DFT results

With HSE, we obtain for dinickel silicide [Pnma] (remark: not checked against measurements) a Fermi surface area (both spin channels included) of 25.6 Å⁻², a Fermi velocity averaged over the Fermi surface of 6.53 ×10⁵ m/s and a N(EF) of 0.346 states/(eV atom).
With GGA-PBEsol, we obtain for the band of the bend of OH bonded to Si (mixed with the Si-O stretch of OH bonded to Si; the lower in wavenumber of 2 such; 3 modes per cell) at the reacting site before the step O-H* + Si(nPr)Cl3 → O-Si(nPr)Cl2* + HCl on α-cristobalite SiO₂(101) surface with 4.9 single silanol groups per nm² (A_cell = 1.6 nm²) (remark: such values missed their lab check in r2SCAN+rVV10) a harmonic vibrational frequency (intensity-weighted average) of 911 cm^-1.
Calculations on B2 AlIr with r2SCAN + spin-orbit coupling (remark: not checked against measurements) yield a product of bulk resistivity and electron mean free path, ρ₀λ, for constant mean free path of 25.4 ×10⁻¹⁶ Ω m².
With r2SCAN+rVV10, we obtain for imidazole adsorbed on bare Cu(111) slab (slab cell with a surface area of 0.88 nm²) a difference in cell dipole moment, after minus before adsorption (positive if its positive end points outward) of 1.04 e Å, a work function change upon adsorption of -2.14 eV, a ZPE correction to E_ads of 0.04 eV and a harmonic adsorption entropy at 250 °C and 1 bar of -159 J/(mol K).
Calculations on a C atom (bonded to H, 2 C and Co; one of 4 alike) of intact adsorbed CoCp(CO)2 on clean (100) surface of silicon with p(2×2) ordering of buckled dimers (coverage = 0.85/nm2) with HSE06 ΔSCF on r2SCAN+rVV10 geometries (remark: not checked against measurements; partly dissociated, with a bond stretched by over 18%; less sure, as electrons probably drifted into a level that the hole pulls down) yield a core-level C 1s binding-energy shift (relative to C bonded to H, 2 C and Co in gaseous CoCp(CO)2) of -1.20 eV.
With LAK on r2SCAN geometries, we obtain for an O atom (bonded to 1 In, 2 Ga and 1 Zn; to 1 In, 1 Ga and 1 Zn without the defect; 2.62 Å from the defect) at interstitial H (charge -1; as a hydroxyl; nearest metals Ga at 2.4 Å, Zn at 2.4 Å, Ga at 2.6 Å, In at 2.8 Å and Zn at 2.9 Å) in amorphous 2:2:1 indium-gallium-zinc oxide (remark: such values missed their lab check; a learned potential made the glass; it may ionize in a larger cell; metals trap two of the electrons, and in HSE06 such forms are almost never as stable as charge +1) a ¹⁷O C_Q of -2.96 MHz.
With r2SCAN+rVV10//rev-vdW-DF2, we obtain for solid C22H49N3Si3 (SMILES C[Si](C)(C)N(C(=NC1CCCCC1)N([Si](C)(C)C)[Si](C)(C)C)C1CCCCC1) (molecular solid crystallizing in P1̄, primitive cell containing 2 formula units) (remark: the same calculation in rev-vdW-DF2 missed its lab check on differences between like compounds; melting and decomposition are ignored) a decimal logarithm of the saturated vapour pressure in Pa at 25 °C of -6.6, a decimal logarithm of the saturated vapour pressure in Pa at 150 °C of 0.5, a decimal logarithm of the saturated vapour pressure in Pa at 200 °C of 2.3, a decimal logarithm of the saturated vapour pressure in Pa at 250 °C of 3.7 and a sublimation point at 1 Torr of 469 K.
With HSE06 on r2SCAN geometries, we obtain for an O atom (bonded to 1 In and 3 Zn at 1.91 to 2.09 Å) in amorphous In-Zn-O with In:Zn = 1:2 (defect-free, melt-quenched sample 1) (remark: such values missed their lab check; a learned potential made the glass) a ¹⁷O C_Q of 1.82 MHz.
Calculations on the elementary step Ti(NH₂)F₃* → Ti(NH₂)F₂* + F* at the N/Ti-terminated (100) surface of TiN with rev-vdW-DF2 (remark: this method missed its lab check) yield an intrinsic activation energy of the surface step, from the adsorbed reactant of 1.89 eV.
Calculations on an O atom (neighbours Ga at 1.90 Å (which has 3 O), Zn at 1.97 Å (4 O), Zn at 2.09 Å (5 O), Zn at 2.20 Å (4 O); 2.43 Å from the defect) at an O vacancy holding one H (charge 0; as H on metal; the missing O was bonded to 1 Ga and 2 Zn; nearest metals Ga at 1.7 Å, Zn at 1.8 Å, Zn at 2.2 Å, Zn at 2.6 Å and Ga at 3.2 Å) in amorphous In-Ga-Zn oxide (In:Ga:Zn = 1:3:6) with r²SCAN (remark: not checked against measurements; a learned potential made the glass; this form is never the stable one in HSE06) yield an isotropic component of the ¹⁷O hyperfine tensor of -5.5 MHz, a principal ¹⁷O HFCC (smallest in magnitude) of 1.5 MHz, a principal ¹⁷O hyperfine coupling constant of intermediate magnitude of 2.0 MHz and a principal value of A(¹⁷O) with the largest magnitude of -19.9 MHz.
With PBE0-D3(BJ)//ωB97X-D3(BJ), we obtain for dissociative electron attachment to gas-phase SiI₂ yielding SiI⁻ + I (remark: not checked against measurements) a thermodynamic threshold energy at 0 K of 1.31 eV.
Calculations on the NH₃(ads) layer on MoSi₂(110) (tetragonal phase, Mo/Si-term.) (lateral cell area: 1.25 nm²) with rev-vdW-DF2 (remark: not checked against measurements) yield an adsorption energy per adsorbate averaged over the adlayer, 0.8 per square nanometre, negative if bound of -1.20 eV and an adsorption energy per adsorbate averaged over the adlayer, 3.2 per square nanometre, negative if bound of -1.05 eV.
Calculations on the hydrogen–nitrogen complex (Hᵢ–Nᵢ) in baddeleyite-type hafnium oxide (net magnetization 1 μB (q = +1), 0 μB (q = 0), metastable geometry for q = 0) with DD-r2SCAN (remark: one charge is never the lowest (negative U); the host also self-traps holes; such barriers missed their lab check, and real ones can be far lower) yield a ΔEb for h⁺ capture (Marcus), initial charge state 0 of 0.20 eV.
Calculations on interstitial hydrogen in amorphous gallium zinc oxide (Ga:Zn = 2:1) (two H–Zn bonds (1.59 Å, 1.73 Å), first O neighbour of H at 2.81 Å, defect in the -1 charge state) with r²SCAN (remark: a learned potential made the glass; this method's wavenumbers just missed their lab check) yield a highest harmonic vibrational frequency of H of 1683 cm^-1 and a Bader charge of the hydrogen atom of -0.39 e.
Calculations on a near-interface Ge2O≡Ge• center with added H in HfO₂/Ge(001) (0.3 Å deep in Ge, interface 2, bottom Ge(001)/HfO₂ interface) with r²SCAN (remark: one site in one model; a lower structure may be missing; not checked against measurements) yield a reaction energy ΔE for passivation with a reservoir of H₂ molecules (Fermi level in the middle of the germanium band gap, negative when exothermic) of -0.43 eV.
With HSE, we obtain for a selenium substitutional in α-germanium (remark: an unsure finite-size correction; spin-orbit coupling matters here, and is left out; this method missed its lab check) a (0/+) level relative to the valence band maximum of 0.59 eV and a (0/+) level's depth below the conduction band minimum of 0.17 eV. Experiment gives Ge (Fd-3m) a defect level below the conduction band of 0.28 eV (for Se, 300 K, donor).